When NbPtSe2Te2 (P2/m) (at 0.5 GPa) is calculated with LDA, the D(E) averaged from about 0.2 eV below to about 0.2 eV above EF is 0.737 states/eV per atom.